Computed values

Q: What does rev-vdW-DF2 give for Ru(CH3C(O)CC(CH3)O) adsorbed on Al-terminated RuAl(100)?
A: The shortest Ru-Al distance (adsorbate Ru, surface Al) is 2.36 Å, the shortest ruthenium-ruthenium bond from adsorbate to surface is 2.99 Å, the shortest O-Al distance (adsorbate O, surface Al) is 1.82 Å, the shortest C-Al distance (adsorbate C, surface Al) is 2.28 Å, the longest carbon-carbon bond length in the adsorbate is 1.51 Å and the longest intra-adsorbate C-O bond length is 1.33 Å.

Q: What does r2SCAN+rVV10 give for Gd,Sc-codoped m-Hf0.5Zr0.5O2 (P21/c), 3.12% Gd and 3.12% Sc per cation site, compensating V_O on 1.56% of O sites (stress-free, Hf15Zr15GdScO63 SQS supercell, one configuration) (remark: not checked against measurements)?
A: The relative energy with respect to the ferroelectric Pca2_1 phase is -32.2 meV per formula unit.

Task: estimate the r2SCAN meta-GGA result for an In atom (bonded to 5 O; 3.60 Å from the defect) at an O vacancy (charge +2; the missing O was bonded to 1 In, 1 Ga and 2 Zn; nearest metals In at 2.4 Å, Zn at 2.4 Å, Ga at 2.6 Å, Zn at 3.0 Å and Zn at 3.2 Å) in amorphous InGaZnO4 (cooled at 270 K/ps) (remark: not checked against measurements; a learned potential made the glass; without the cell's charged background, about 0.2 eV higher per unit of positive charge; with the core hole its sign may differ).
Answer: In 1s binding energy shift without final-state effects, relative to the In average in the defect-free film 0.23 eV and In 1s binding energy shift in the initial-state approximation, relative to the same atom without the defect 0.07 eV

Task: estimate the HSE06 hybrid DFT result for Nb on Si's site in diamond cubic Si (Fd-3m) (charge -1, spin 1, about Td symmetry, nucleus: Nb with 4 Si at 2.50 Å, part of the defect and with the most spin).
Answer: site spin magnetisation (Voronoi-cell integration) 1.459 electrons, N_s↑ − N_s↓ in the atom's PAW sphere 0.015 electrons, spin-up minus spin-down p occupation in the atom's PAW sphere 0.005 electrons and atomic d spin population ρ_d (PAW sphere) 1.138 electrons

Q: What does transition-state theory on rev-vdW-DF2//r2SCAN+rVV10 give for the reaction O-H* + Ru(acac)3 → O-Ru(acac)2* + Hacac (Ru(acac)3 = tris(acetylacetonato)ruthenium) at a full inhibitor layer of (dimethylamino)trimethylsilane (bound by SiMe3(NMe2) + H* → SiC3H9* + C2H7N; 0.7 per nm²) on methylated a-SiO2 representing SiOCH, with surface densities of 2.8 nm⁻² for Si-CH3 and 1.4 nm⁻² for OH (10 Pa gas pressure, 1.45 nm² cell) (remark: not checked against measurements; an unconfirmed saddle; one patch of a glass that a learned potential made; the slab may have a lower form; with estimated vibrations)?
A: The log k_b (base 10, backward reaction, s⁻¹) at 250 °C is 12.4 and the log10 of the reactive sticking coefficient at 250 °C is -17.4.

Task: estimate the r2SCAN + transition-state theory with r2SCAN vibrations result for the Lu adatom on Lu-terminated CrB-type LuSi(010) (ideal cut, lowest-energy termination) (remark: this method missed its lab check on pure metals' adatoms; uses lower magnetic states in which it wasn't relaxed; this ideal face wouldn't be stable in equilibrium).
Answer: log₁₀(D_∥ / cm² s⁻¹) of the defect at 300 °C, parallel to [001] -6.8, log₁₀ δD (surface mass transport, cm³/s, 100 °C, along [001], stoichiometric) -48.2, log₁₀ δD (surface mass transport, cm³/s, 300 °C, along [001], stoichiometric) -34.6 and log₁₀ δD (surface mass transport, cm³/s, 400 °C, along [001], stoichiometric) -30.9

Q: What does B3LYP-D4/C-PCM give for the second transition state in the aqueous oxidation of the Ge-Si bond of Ge(OSiH3)2(SiH3)-SiH3 (a cluster model of SiGe under its native oxide) by peracetic acid (3 further explicit waters, etchant at 1 mol/L, multistep oxidation; at this point: Si-O forms and Ge-O breaks)?
A: The interatomic distance r(Ge-Si) for the bond to the departing group is 2.399 Å and the unsigned wavenumber of the imaginary mode is 79 1/cm.

Q: What does r2SCAN on r2SCAN+rVV10 geometries give for an O atom (bonded to H and C, and to Ru of the surface) of intact adsorbed CF3COOH on clean (0001) surface of ruthenium (at a coverage of 0.99/nm²)?
A: The Bader charge on O in the ground state is -1.12 e, the final-state partial charge on O from Bader analysis, including the charge of the core hole is -0.75 e and the number of electrons gained by the adsorbate on core-hole formation from Bader analysis, which overestimates the charge transfer is 0.56.

Q: What does rev-vdW-DF2 give for AlCl adsorbed on the W (110) facet (remark: this method missed its lab check)?
A: The E_ads (negative if bound) is -2.82 eV and the formation energy relative to Al(s), HCl(g) and H2(g) is -2.44 eV.

Task: estimate the r2SCAN+rVV10 result for the reaction GeH2* → GeH* + H* (decomposition of an adsorbed fragment; the group's H moves to a surface Ge atom that is bonded to its site) bridging neighbouring atoms of two dimers in one row (Si and Si) on otherwise clean Si0.5Ge0.5(001)-(2×1) coherently strained to Si (−2.0% strain) (2.36 nm² surface cell) (remark: this method missed its lab check on barriers; a state with two lone dangling bonds may have a lower, spin-polarized form; one random arrangement of the alloy).
Answer: energy barrier 0.87 eV

Q: What does r2SCAN+rVV10 give for the reaction Si-O + NH3 → Si-NH2 + H-O of one molecule with one Si-O bond in amorphous Si4O5N2 (at one 1.61 Å bond picked as typical, with the attacked Si bonded to 3 O and 1 N, and the leaving O to 2 Si at an angle of 131° to the bond, at the transition state) (remark: a learned potential made the glass; the attacked bond doesn't fully break)?
A: The imaginary frequency ν‡ with the rest of the glass network frozen is 247 1/cm, the d(Si–O) between the attacked and leaving atoms is 1.82 Å, the distance of the molecule's nitrogen atom from the attacked silicon atom is 1.76 Å, the separation between the incoming molecule's N and the transferred H is 1.57 Å and the r(leaving O···transferred H) is 1.04 Å.

Task: estimate the CCSD(T)//ωB97X-D3(BJ) result for the gas-phase dissociation C6H5I → Ph + I (parent molecule: iodobenzene) (remark: not checked against measurements).
Answer: bond dissociation energy at 0 K 2.84 eV